Simulation summary

DFT (PBEsol) run on MgRhZn, (001) film, about 14 Å thick (on the ordered crystal's own axes), with Ag for the outermost Mg finished: vacuum work function = 5.0 eV
r2SCAN+rVV10 run on PdCu3 [P63/mmc], neutral Cu vacancy, 24-site supercell, μ_Pd at the Pd-rich limit finished: formation energy E_f = 1.2 eV
r2SCAN meta-GGA run on TiTaNiAu [P4mm] finished: E_f = -0.3 eV atom⁻¹
HSE06 hybrid DFT run on brownmillerite Ca2Al2O5, substitutional Ru impurity at the Al site (4-fold site), 1 of 8 replaced (remark: doubtful: it includes the strain energy of another functional's geometry) finished: ΔE_sub = 7.2 eV
rev-vdW-DF2 run on ordered Hf0.5Ti0.5Te2 [P-3m1] finished: electronic density of states near the Fermi level (within about 0.4 eV) = 0.450 states/eV per atom
SevenNet-l3i5+D3(BJ) (machine-learned potential) run on Mg2SiO4 [Cmc21], substitutional C impurity at the O site (site 1 of 4), 1 of 24 replaced finished: ΔE_sub = 8.1 eV
r2SCAN meta-GGA run on ScTe [P63/mmc] finished: electronic density of states near the Fermi level (within about 0.4 eV) = 0.657 states/eV per atom
DFT (PBEsol) run on MoRu2Ni [P4/mmm], substitutional Zn impurity at the Ni site, 1 of 8 replaced finished: electronic density of states near the Fermi level (within about 0.4 eV) = 0.878 states/eV per atom
DFT (PBEsol) run on CoCu2 [P-6m2], (11-20)-oriented surface, t_film = 4.9 Å finished: electronic density of states near the Fermi level (within about 0.2 eV) = 0.835 states/eV per atom, largest local spin magnetic moment μ_spin = 1.838 Bohr magnetons
HSE06 hybrid DFT run on CsLaTe2 [R3m], (11-20)-oriented surface, t_film = 9.3 Å finished: calculated minimum vertical band gap = 2.506 eV
DFT (PBEsol) run on Co3Ru3Ni2Cu6 [Amm2] finished: magnetic moment per atom = 0.3 μB per atom
DFT (PBEsol) run on BaZnO2 [Pnma], (100)-oriented surface, t_film = 11.9 Å finished: calculated bandgap energy = 1.3 eV
HSE06 hybrid DFT run on TaNb2 [I4/mmm], (001) surface, 14.8 Å film finished: electronic density of states near the Fermi level (within about 0.2 eV) = 0.843 states/eV per atom
DFT (PBEsol) run on SnSi4 [C2/c], P substituting for Si (site 2 of 4), 1 in 24 (remark: doubtful) finished: ΔE_sub = 0.0 eV
DFT (PBEsol) run on CaMoSiO5 [C2/c], neutral O vacancy (site 3 of 3), calculated in a cell of 32 atoms finished: largest atomic shift in the host crystal = 0.343 Å
r2SCAN+D4 run on ordered Cd0.2Hg0.8S0.2Se0.8 [Imm2], (010)-oriented surface, t_film = 8.6 Å finished: ionization potential (IP) = 5.6 eV
r2SCAN meta-GGA run on SrCaRhGa [R3m], (11-20)-oriented surface, t_film = 6.4 Å finished: surface energy = 0.8 J/m²
DFT (PBEsol) run on Y3Au2Ag3 [P31m], neutral H interstitial, 24-atom supercell, elemental reference states finished: formation energy E_f = -0.4 eV
HSE06 hybrid DFT run on Ir5Rh4 [I4/mmm], (100)-oriented surface, t_film = 12.1 Å (remark: doubtful: it includes the strain energy of another functional's geometry) finished: surface energy = 2.9 J/m²
HSEsol run on AgHgSI [P212121], (010)-oriented surface, t_film = 11.3 Å finished: calculated bandgap energy = 2.7 eV
PET-OMat-S (machine-learned potential) run on Ca2MgAg4Al3 [P-4m2] finished: B0 = 54 GPa
DFT (PBEsol) run on Mn2Ga2Si, (0001) slab, approximately 10 Å thick, indexed in the ordered unit cell, with Al on the outermost Ga sites finished: avg. NN distance rNN = 2.403 Å, z_max − z_min of the atomic positions = 8.737 Å, distance from a substituted site to the nearest host atom in the film = 2.473 Å
r2SCAN meta-GGA run on Fe4Al3 [I4/mmm] finished: magnetic moment per atom = 1.3 μB per atom
WC run on Pd5AuIn2 [I4/mmm], neutral Au vacancy, calculated in a cell of 32 atoms finished: electronic density of states near the Fermi level (within about 0.4 eV) = 0.579 states/eV per atom